First-principles data

crystal; space group; case; functional; result
Al4P3As; P-4m2; +0.8% uniaxial strain along [100]; revTPSS; "strain energy per atom 0.497 meV atom⁻¹; uniaxial stress (+ tensile, − compressive) 0.953 GPa"
AlInScN3; P3m1; +1% biaxial strain in the (0001) plane; r2SCAN meta-GGA; "strain energy per atom 3.203 meV atom⁻¹; mean in-plane normal stress in the tension-positive convention 4.982 GPa"